Compound, Space group, Theory, K0 [GPa]
hexagonal TiAuAl, "P6₃/mmc, no. 194", DFT-r2SCAN, 137
CaP, P-62m, DFT-r2SCAN, 56